First-principles data

We ran HSE06 on the (001) surface of MoTa2Ge2Si4 in C2, no. 5 (film 19.8 angstroms in thickness) and found that its work function is 4.2 eV.